First-principles data

We ran HSE06 with spin–orbit coupling on holes in Cu2CdSnSe2S2 in Fmm2, no. 42 and found that its peak τ-scaled power factor σS²/τ at room temperature is 12 ×10¹⁰ W/(m K² s), its peak τ-scaled power factor σS²/τ at 600 K is 38 ×10¹⁰ W/(m K² s) and its peak τ-scaled power factor σS²/τ at 900 K is 67 ×10¹⁰ W/(m K² s).

When n-type carriers in NbNiB2 in Pnma, no. 62 is calculated with r²SCAN with spin–orbit coupling (remark: The undoped crystal's own electrons and holes change the coefficient by 10 μV/K or more up to 10²¹ per cm³ at 300 K, up to 10²¹ at 600 K and up to 10²¹ at 900 K, and the second set's often at heavier doping and lower temperature too. Those values hang on the overlap, and on giving electrons and holes the same relaxation time. r2SCAN can close a real gap), the peak τ-scaled power factor σS²/τ at 900 K is 1.5 ×10¹⁰ W/(m K² s).

We ran HSE06 with spin–orbit coupling on electrons in CrO2F2 in P21/c (remark: The electrons are so heavy that they may hop rather than move in bands, which the calculation assumes) and found that its peak τ-scaled power factor σS²/τ at 600 K is 13 ×10¹⁰ W/(m K² s).

We ran r²SCAN with spin–orbit coupling on n-type carriers in YPtAs in P6_3/mmc, no. 194 (remark: The undoped crystal's own electrons and holes change the coefficient by 10 μV/K or more up to 10²¹ per cm³ at 300 K, up to 10²¹ at 600 K and up to 10²¹ at 900 K, and the second set's often at heavier doping and lower temperature too. Those values hang on the overlap, and on giving electrons and holes the same relaxation time. r2SCAN can close a real gap) and found that its peak τ-scaled power factor σS²/τ at room temperature is 0.98 ×10¹⁰ W/(m K² s), its peak τ-scaled power factor σS²/τ at 600 K is 2.7 ×10¹⁰ W/(m K² s) and its peak τ-scaled power factor σS²/τ at 900 K is 3.3 ×10¹⁰ W/(m K² s).